PET-OMAD-S (machine-learned potential) predicts that alpha-MgH2 has a bulk modulus of 53 GPa. Measurements on it find a bulk modulus of 45 GPa (TiO2 type).
PET-OMAD-S (machine-learned potential) gives ordered Sn0.5Si0.5O2 (space group I-4) a shear modulus (Hill average) of 15.96 GPa, a Young's modulus (Hill average) of 37.65 GPa, an elastic constant C11 of 45.45 GPa, an elastic constant C12 of -5.42 GPa, an elastic constant C13 of 15.79 GPa and an elastic constant C33 of 35.68 GPa.